GaN, pair made of a manganese dopant on a gallium site and a boron dopant on a gallium site, minimum-energy configuration at every charge state by DFT-r2SCAN (remark: not checked against measurements) => (0/1−) charge transition level above the VBM 1.51 eV, pressure coefficient of the (0/-1) transition level relative to the valence band maximum 17 meV/GPa, pressure coefficient of the (0/-1) transition level relative to the conduction band, as depth below the CBM 19 meV/GPa
the third transition state in the aqueous cleavage of the Ge-N bond of GeF3-NHGe(OH)3 (a cluster model of the oxidised surface of a nitride of Ge) by HF2⁻, 3 further explicit waters, etchant at 1 mol/L, associative path; at this point: 2 H transfers by B3LYP-D4/C-PCM => Ge-N bond distance (bond to the leaving group) 1.898 Å, absolute value of the imaginary frequency 931 1/cm
hexagonal wurtzite Al0.67Sc0.33N(0001) slab between the Ti-terminated (111) surfaces of two TiN electrodes shorted together, 8 cation planes thick, ordered alloy with zigzag chains of the rarer cation, rock-salt TiN strained to fit the film, abrupt single-domain model, with 1/3 N removed and 1/3 O added for each outermost cation at its top interface, at the top electrode by TASK on r2SCAN+rVV10 geometries (remark: the same calculation in r2SCAN+rVV10 missed its lab check; the electrode is strained by up to 5.6%; includes any change in the interface's bonding) => n-type SBH difference between polarization states (away from minus toward the electrode) -0.37 eV
β-Ga2O3 (space group C2/m), Hf on Ga's site next to a vacancy of Ga, on the Ga site with 4 O neighbours at a mean 1.84 Å and the Ga site with 4 O neighbours at a mean 1.84 Å, net spin 1 μB at charge -1 and 0 μB at charge -2, in a metastable form at charge -1 by HISS (remark: it has rearranged away from the named sites; one charge is never the lowest (negative U); such barriers missed their lab check, and real ones can be far lower) => ΔEb for electron capture, q = -1 (classical, from potential energy curves along the configuration coordinate) 0.51 eV, Marcus-theory energy barrier to electron capture, initial charge -1 0.54 eV
bare Mo(110), C atom (in C10H9ClHf; bonded to 2 C and Hf, and to 2 Mo of the surface) of reacted HfCp2Cl2 (split into C10H9ClHf (on Mo), H (on Mo) and Cl (on Mo)), coverage 0.89 per nm² by r2SCAN ΔSCF on r2SCAN+rVV10 geometries (remark: not checked against measurements; other products may be lower) => initial-state part of the C 1s shift (relative to C bonded to H, 2 C and Hf in gaseous HfCp2Cl2, after adding the adsorbate-free surface's work function) 1.00 eV
splitting of surface-bound AlH(CH3)2 into adsorbed Al(CH3)2 and one hydrogen adatom on the aluminum-terminated (110) face of Al3Ti precovered with 10.0 chlorine atoms per square nanometer, cell cross-section 1.4 nm^2 by RPBE//rev-vdW-DF2 (remark: this method puts whole depositions too far uphill; the surface itself rearranges; an adsorbed state may be short-lived; the layer rearranges into a lower form than its reference; the layer has a lower arrangement that the search missed; may include a further rebuilding of the surface) => reaction energy at infinite separation of the adsorbed species -0.77 eV
otherwise Cl-terminated Si(001)-(2×1) with rebonded SB steps, reaction H* + H* → H2(g) (recombinative desorption) at two neighbouring rebonded atoms at a step's foot (Si-H and Ge-H), periodic surface cell, 4.73 nm² by RPBE//r2SCAN+rVV10 (remark: r2SCAN+rVV10 missed its lab check on barriers) => activation energy 1.74 eV, activation energy of the reverse reaction starting from the adsorbed products 0.00 eV, overall energy barrier including desorption (largest rise from any state to a later one) 1.74 eV
Mo migration along the hcp Ru (10-11)[1-210] symmetric tilt GB by DFT-PBEsol (remark: the same calculation in r2SCAN missed its lab check) => substitutional Mo energy relative to the most stable Mo site there 0.00 eV, energy of the Mo–vacancy pair on the Ru lattice sites above the Mo ground-state configuration there 2.16 eV